First-principles data

1. gas-phase reaction Ga(tBu)3 + HF → Ga(tBu)2F + isobutane: ωB97M-V//PBE0-D3(BJ) (remark: not checked against measurements; the barrier from the reactants' complex may be much higher) H_TS − ΣH(separated reactants) at 298 K, one step 7.3 kJ mol⁻¹, ΔG‡ (298 K, 1 bar), one step, relative to separated reactants 50 kJ mol⁻¹, ΔG‡ (500 K, 1 bar), one step, relative to separated reactants 79 kJ mol⁻¹, ΔG‡ (700 K, 1 bar), one step, relative to separated reactants 108 kJ mol⁻¹
2. fluorinated monoclinic HfO2(-111), with 18.3 F per nm², ligand transfer F* + TiCl4 → Cl* + TiFCl3, which hands Cl to a top Hf atom (originally bonded to 5 F and 3 O; already with 1 Cl in place of as many F), 1.31 nm² cell: r2SCAN+rVV10 (remark: the ligand ends on another atom; the starting surface has a lower form; the surface is metastable, as it has a lower form) reaction ZPE change, ΔZPE_rxn (separated products minus separated reactants) 0.00 eV
3. model SiOCH: methylated a-SiO2, 2.8 Si-CH3 nm⁻², 1.4 OH nm⁻², reaction O-H* + RuCp2 → O-Ru(C5H5)* + CpH (RuCp2 = bis(cyclopentadienyl)ruthenium), A = 1.45 nm², P = 10 Pa: transition-state theory on HSE06-D3(BJ)//r2SCAN+rVV10 (remark: r2SCAN+rVV10 missed its lab check on sticking probabilities; a lower path may exist; one patch of a glass that a learned potential made; the slab may have a lower form) log10 of the net rate per site in s⁻¹ at 150 °C, ignoring competing reactions -19.6, log10 of the net rate per site in s⁻¹ at 250 °C, ignoring competing reactions -15.0, log10 of the net rate per site in s⁻¹ at 350 °C, ignoring competing reactions -12.1, log10 of the net rate per site in s⁻¹ at 450 °C, ignoring competing reactions -10.2
4. diamond cubic Si in Fd-3m, B on Si's site next to interstitial C, charge 0, C2v symmetry, local vibrational mode: the 3rd highest of 4, an asymmetric Si-B-Si stretch: r2SCAN KE(defect B)/KE(mode) 0.78, squared amplitude of the normalised mass-weighted eigenvector on a Si atom 2.04 Å from the defect B, larger of 2 such values 0.11, lower of the kinetic energy distribution (KED) fractions for the 2 silicon atoms 2.04 Å from the defect's boron 0.11, tilt of the defect B atom's oscillation direction away from ⟨110⟩ 1 degrees
5. coincidence interface of Mo(110) with TiN(001), periodic interface cell with 12:10 surface cells, 26.2° between the lattices, TiN strain -1.9% × -4.1%: RPBE (remark: not checked against measurements; an idealized interface; the partner is strained, as a thick film wouldn't be) energy per unit area to cleave the Mo just behind its interfacial layer 4.33 J/m²
6. InGaZnO4 in the amorphous state, O atom (bonded to 3 Ga; 2.76 Å from the defect) at an O vacancy holding one H (charge -1; as H on metal; the missing O was bonded to 1 In and 2 Ga; nearest metals Ga at 1.5 Å, Zn at 1.6 Å, Zn at 2.3 Å, Ga at 2.5 Å and Ga at 3.0 Å): r2SCAN (remark: not checked against measurements; a learned potential made the glass; metals trap two of the electrons, and in HSE06 such forms are almost never as stable as charge +1; without the cell's charged background, about 0.2 eV higher per unit of positive charge; with the core hole its sign may differ) ΔE_B(O 1s, initial state) with respect to the pristine-film O average 0.25 eV, initial-state ΔBE(O 1s) vs. the same atom without the defect 0.17 eV
7. CH3CH2CH3* on the Ni-terminated δ-Ni2Si(100) surface (axes b < a < c): optB88-vdW//rev-vdW-DF2 (remark: the same calculation in rev-vdW-DF2 missed its lab check on binding energies) harmonic Gibbs free energy of adsorption at 10 Pa and 200 °C 0.56 eV, harmonic Gibbs free energy of adsorption at 10 Pa and 300 °C 0.79 eV, harmonic Gibbs free energy of adsorption at 10 Pa and 400 °C 1.02 eV
8. transfer of one chlorine atom from adsorbed MoNCl3 to the Mo/N-terminated β-Mo2N(001) surface to leave adsorbed MoNCl2: r2SCAN+rVV10//rev-vdW-DF2 (remark: the same calculation in rev-vdW-DF2 missed its lab check; the top lies below the separated reactants or products) activation barrier relative to the adsorbed reactant 0.19 eV
9. B-Ta2O5 in C2/c, P on O's site, on the 8f site with 2 Ta neighbours at a mean 1.92 Å: DD-RSH-CAM (remark: an unsure finite-size correction; this method missed its lab check) E(7+/5+) - E_VBM 3.37 eV, E_CBM - E(7+/5+) 2.28 eV
10. carbon at the (11-24)[1-100] symmetric tilt grain boundary in hcp ruthenium, Γ = 1/0.65 atoms/nm²: r2SCAN (remark: not checked against measurements; the host has moments that may be an artifact) free-surface segregation energy from an interstitial site in bulk Ru (negative if bound), solute left where the cleavage finds it -1.68 eV
11. gaseous SnH(OH)3⁺, doublet, cation of: hydridotrihydroxotin: ωB97X-D3(BJ) energy of zero-point vibrations 1.273 eV, min. harmonic vib. freq. 133 cm^-1, maximum harmonic wavenumber ν̃_max 3858 cm^-1
12. W(NtBu)2(NMe2)2 adsorbed on bare C54-TiSi2(001), non-dissociative adsorption, θ = 0.64 nm⁻²: r2SCAN+rVV10 (remark: partly dissociated, with a bond stretched by over 18%; the thin slab distorts; the surface is metastable, as it has a lower form; a bond of the surface opens) shortest bond from adsorbate W to surface Si 2.55 angstrom, shortest bond from adsorbate H to surface Ti 2.16 angstrom, shortest bond from adsorbate N to surface Ti 1.90 angstrom, largest change in d(W–N) from the free to the adsorbed molecule 0.447 angstrom, largest change in d(C–N) from the free to the adsorbed molecule 0.049 angstrom, largest change in d(C–H) from the free to the adsorbed molecule 0.030 angstrom